According to r2SCAN+rVV10, a neutral Te vacancy (site 1 of 2) in W3Se2Te4 (space group P-6m2) (36-atom cell) has a mean radial displacement of the defect's first coordination shell (positive outward) of -0.183 angstrom and a maximum host-atom displacement of 0.231 angstrom.
According to DFT-LDA, a nanosheet of Bi₂S₂Se (space group R-3m, no. 166) (2-layer) has an ionization potential (IP) of 6.10 eV.
According to HSE06 hybrid DFT, a (111) thin film of Mn₃Sb (thickness: approx. 9 Å) has a N(E) within ~0.2 eV of EF of 0.425 states/eV per atom, a spin polarization around the Fermi energy of -41.72 % and a largest on-site spin moment of 3.920 Bohr magnetons.
At the OFR2 level, rhenium replacing silicon in Co₃Si (space group P6₃/mmc, no. 194) (1/6 substitution) (remark: doubtful: it includes the strain energy of another functional's geometry) shows a substitution energy E_sub of 1.23 eV.
According to r2SCAN+D3(BJ), a neutral selenium-on-sulfur antisite (site 3 of 3) in TiPt₄S₃Se₇ (space group P3m1, no. 156) (45-atom simulation cell) (remark: doubtful: the average over energy may be far from the value at the Fermi level itself, and can even change the other way) has a N(E) within ~0.4 eV of EF of 0.203 states/eV per atom.
According to HSE06 hybrid DFT, chlorine replacing fluorine (site 2 of 5) in K₂HTiF₇ (space group P2₁/m, no. 11) (1/28 substitution) has a theoretical largest Eg near the Fermi energy of 5.362 eV and a theoretical ε(lowest unoccupied) − ε(highest occupied) of 5.362 eV.
At the HISS level, Ba₂Pt₃AgSn₄ (space group P-4m2, no. 115) shows a N(E) within ~0.4 eV of EF of 0.396 states/eV per atom.
According to DFT-LDA, a neutral indium monovacancy (next to 4 As) in In₂Al₄As₃Sb₃ (space group P3m1, no. 156) (48-atom simulation cell, with respect to the elemental phases) (remark: doubtful: it includes the strain energy of another functional's geometry) has a defect formation enthalpy ΔHf of 3.28 eV.